Calculated properties

Task: estimate the r2SCAN+rVV10//PBE0-D3(BJ) result for the gas-phase reaction Al(N(CH3)2)2Cl → AlH(N(CH3)2)Cl + CH3NCH2 (remark: the same calculation in ωB97M-V missed its lab check on main-group barriers; the saddle lies below the separated products).
Answer: ΔH‡ at 298 K for one step 158.7 kJ mol⁻¹

Task: estimate the CCSD(T)//PBE0-D3(BJ) result for the gas-phase reaction GeH3(CF3) → GeH2 + CHF3 (remark: the same calculation in ωB97M-V missed its lab check).
Answer: enthalpy of activation, ΔH‡, at T = 298 K for one step 250.4 kJ mol⁻¹